Simulation summary

Calculations on MgScNO (space group P4/mmm) (at 3 GPa) with WC yield a calculated direct band gap of 0.770 eV.
Calculations on GaBNP (space group Pmc21, No. 26) (uniaxially strained by -1.2% along [100]) with HSEsol yield a calculated direct band gap of 1.434 eV.
Calculations on Sr4MgSe5 (space group R-3m, No. 166) with HSE12 yield a calculated direct band gap of 3.601 eV.
With DD-PBE0, we obtain for BaAg2SnS2Se2 (space group C2, No. 5) a calculated direct band gap of 1.811 eV.